Calculated properties

* Ru(0001)/bcc Ta(110) CSL heterointerface containing Pt, substitution at the most compressed Ru site, one solute atom every 0.76 nm², surface cells coinciding 6:5, rotation angle 19.5°, Ta strained 0.2%/-1.8%: DFT-r2SCAN (remark: not checked against measurements; an idealized interface, with no sites tried inside the Ta) dopant or impurity segregation energy, bulk Ru substitutional site as zero (negative if trapped) -0.02 eV